Calculated properties

Within BEEF-vdW, Ru3PtCu2Al2 [Fmmm] (remark: doubtful: the cell and its end members may not have kept one structure) is found to have a mixing energy relative to Pt₂CuAl and Ru₂CuAl in the P4/mmm structure of 16.50 meV atom⁻¹.